First-principles data

TiNiGe in Pnma, holes in the valence band / r2SCAN+SOC (remark: The undoped crystal's own electrons and holes change the coefficient by 10 μV/K or more up to 10²¹ per cm³ at 300 K, up to 10²¹ at 600 K and up to 10²¹ at 900 K, and the second set's often at heavier doping and lower temperature too. Those values, of which some even have their sign reversed, hang on the overlap, and on giving electrons and holes the same relaxation time. HSE06 gives these bands no gap) / S (900 K, doping 1e+18 cm⁻³) -34 μV K⁻¹ / S (900 K, doping 1e+19 cm⁻³) -34 μV K⁻¹ / S (900 K, doping 1e+20 cm⁻³) -30 μV K⁻¹ / S (900 K, doping 1e+21 cm⁻³) 10 μV K⁻¹